rev-vdW-DF2 run on solid Y(C11H20NO2)3 (C11H20NO2 has SMILES COCCN=C(C)C=C([O-])C(C)(C)C), hypothetical molecular crystal, P-1, primitive cell containing 2 f.u., structure prototype: the Er analog finished: ⟨Y–O⟩ = 2.283 Å, ⟨Y–N⟩ = 2.475 Å, shortest intermolecular C···H distance = 2.71 Å, smallest intermolecular H–H separation = 2.24 Å, shortest intermolecular O···H distance = 2.59 Å